{"formula": "La2Rh2Au", "sg": "Cmmm", "case": "neutral lanthanum vacancy defect, 25-atom cell", "xc": "r2SCAN", "mean radial shift ⟨Δr⟩ of the defect's first neighbours (negative if inward) [Å]": 0.039, "maximum host-atom displacement Δr_max [Å]": 0.289}
{"formula": "CoSb2F12", "sg": "P-1", "case": "ultrathin sheet, 2 layers", "xc": "HSE06", "net magnetization [μ_B/atom]": 0.2}